{"compound": "Co3V2", "space_group": "I4/mmm", "system": "at 4 GPa", "method": "r2SCAN", "length of lattice vector a [angstrom]": 2.523, "unit cell dimension c [angstrom]": 17.65, "D_calc [g cm⁻³]": 8.238, "average nearest-neighbour interatomic distance [angstrom]": 2.449, "min. V–1NN distance [angstrom]": 2.486, "largest V–ligand distance in the first coordination shell [angstrom]": 2.594}
{"compound": "Sn2GeSe3", "space_group": "P3m1", "system": "-0.8% biaxial strain in the (11-20) plane", "method": "SOGGA11", "remark": "doubtful: differences from other cells or methods may come from unequal k-meshes, smearings or other settings", "lowest q = 0 optical phonon frequency ν_opt (minus sign if imaginary) [cm^-1]": 79.86}